Calculated properties

CsCl-type cesium bromide, Schottky pair
functional: r2SCAN meta-GGA
remark: not checked against measurements
unbound formation energy (fully charged constituents): 1.33 eV

Pr₆RuBr₁₀ (P1̄, triclinic), (010) facet, top layer Br, then Br and Pr
functional: r²SCAN+rVV10
shift of the outer Br atoms toward the vacuum, relative to the slab midplane: -0.04 Å

monoclinic ZrO2 (P21/c), vacancy of O next to a vacancy of Zr
functional: HSE06 hybrid DFT
remark: the host may rearrange around v_O–v_Zr(+2); a lower state of v_O–v_Zr(+2) may be missing; shallow levels aren't counted
maximum stable defect charge q: 2 e

Mg₂BrCl₃ (R3̄m, rhombohedral), substitutional Se on the Br site (SeBr)
functional: HSE06 hybrid DFT
(3+/+) charge transition level above the VBM: 0.38 eV
(3+/+) charge transition level below the CBM: 6.14 eV
(+/0) charge transition level above the VBM: 1.48 eV
(+/0) charge transition level below the CBM: 5.04 eV
(0/-) charge transition level above the VBM: 2.61 eV
(0/-) charge transition level below the CBM: 3.91 eV